Calculated properties

r2SCAN on r2SCAN+rVV10 geometries run on Ge(100)-(2×1) with every dimer capped by one OH and one H, the OH groups aligned on one side of the row, adsorbed product of the step O-H* + ZrCp(NMe2)3 → O-Zr(C5H5)(NMe2)2* + HNMe2, coverage 0.78 per nm² (remark: the product may have lower forms) finished: E_vac(with adsorbate) − E_vac(without adsorbate) = -0.39 eV